Ti3GaC2 MAX phase / PBEsol+DMFT at 600 K with a fixed double counting, paramagnetic / theoretical paramagnetic-phase band gap from dynamical mean-field theory: 0.0 eV / m*/m_band (DMFT): 1.11 / DMFT Sommerfeld coefficient C_el/T per formula unit: 4.9 mJ/(mol K²) / maximum instantaneous local moment along a single axis (DMFT): 1.53 μ_B / maximum single-axis long-lived local moment of the paramagnetic phase from DMFT: 0.06 μ_B
Zr6MnBi2 (P-62m), double counting: following, kelvin: 600 / r²SCAN+DMFT at 600 K, paramagnetic / theoretical paramagnetic-phase band gap from dynamical mean-field theory: 0.0 eV / m*/m_band (DMFT): 1.30 / DMFT Sommerfeld coefficient C_el/T per formula unit: 32.9 mJ/(mol K²) / maximum single-axis long-lived local moment of the paramagnetic phase from DMFT: 0.90 μ_B / maximum instantaneous local moment along a single axis (DMFT): 2.22 μ_B
FeCoB2 (Pmn21), double counting: fixed, bands: r2scan, kelvin: 600 / r²SCAN+DMFT at 600 K with a fixed double counting, paramagnetic / theoretical paramagnetic-phase band gap from dynamical mean-field theory: 0.0 eV / local magnetic moment at long times in dynamical mean-field theory: 0.75 μ_B / instantaneous on-site magnetic moment m_inst (DMFT): 1.837 μ_B
MnOs (P-6m2), double counting: fixed, bands: r2scan, kelvin: 600 / r²SCAN+DMFT at 600 K with a fixed double counting, paramagnetic / theoretical paramagnetic-phase band gap from dynamical mean-field theory: 0.0 eV / maximum single-axis long-lived local moment of the paramagnetic phase from DMFT: 0.63 μ_B / maximum instantaneous local moment along a single axis (DMFT): 2.24 μ_B
Fe3Ni (Cmmm) / PBEsol+DMFT at 600 K with a fixed double counting, paramagnetic / theoretical paramagnetic-phase band gap from dynamical mean-field theory: 0.0 eV / maximum instantaneous local moment along a single axis (DMFT): 2.47 μ_B / maximum single-axis long-lived local moment of the paramagnetic phase from DMFT: 2.01 μ_B
β1-NiZn (P4/mmm) / r²SCAN+DMFT at 600 K with a fixed double counting, paramagnetic / theoretical paramagnetic-phase band gap from dynamical mean-field theory: 0.0 eV / m*/m_band (DMFT): 1.20 / DMFT Sommerfeld coefficient C_el/T per formula unit: 1.4 mJ/(mol K²) / maximum single-axis long-lived local moment of the paramagnetic phase from DMFT: 0.00 μ_B
Mn2Fe5Al (P4/mmm), double counting: fixed, bands: pbesol, kelvin: 600 / PBEsol+DMFT at 600 K with a fixed double counting, paramagnetic / theoretical paramagnetic-phase band gap from dynamical mean-field theory: 0.0 eV / maximum single-axis long-lived local moment of the paramagnetic phase from DMFT: 2.76 μ_B / maximum instantaneous local moment along a single axis (DMFT): 3.12 μ_B
CuNi3O6 (P1), double counting: following, bands: pbesol, kelvin: 600 / PBEsol+DMFT at 600 K, paramagnetic / theoretical paramagnetic-phase band gap from dynamical mean-field theory: 0.0 eV / maximum single-axis long-lived local moment of the paramagnetic phase from DMFT: 0.88 μ_B / maximum instantaneous local moment along a single axis (DMFT): 1.38 μ_B
Mg3IrO6 (R3), double counting: following, bands: pbesol, kelvin: 600 / PBEsol+DMFT at 600 K, paramagnetic / theoretical paramagnetic-phase band gap from dynamical mean-field theory: 0.4 eV / local magnetic moment at long times in dynamical mean-field theory: 1.98 μ_B / instantaneous on-site magnetic moment m_inst (DMFT): 2.37 μ_B
YFe2Al (Pmma) / r²SCAN+DMFT at 600 K with a fixed double counting, paramagnetic / theoretical paramagnetic-phase band gap from dynamical mean-field theory: 0.0 eV / maximum instantaneous local moment along a single axis (DMFT): 2.22 μ_B / local magnetic moment at long times in dynamical mean-field theory: 1.58 μ_B
Y12Co6Ag (Im-3) / PBEsol+DMFT at 600 K with a fixed double counting, paramagnetic / theoretical paramagnetic-phase band gap from dynamical mean-field theory: 0.0 eV / m*/m_band (DMFT): 1.11 / DMFT Sommerfeld coefficient C_el/T per formula unit: 47.9 mJ/(mol K²) / maximum instantaneous local moment along a single axis (DMFT): 1.42 μ_B / maximum single-axis long-lived local moment of the paramagnetic phase from DMFT: 0.13 μ_B
ZrMn6Sn6 (P6/mmm) / r²SCAN+DMFT at 600 K with a fixed double counting, paramagnetic / theoretical paramagnetic-phase band gap from dynamical mean-field theory: 0.0 eV / maximum instantaneous local moment along a single axis (DMFT): 3.22 μ_B / maximum single-axis long-lived local moment of the paramagnetic phase from DMFT: 2.86 μ_B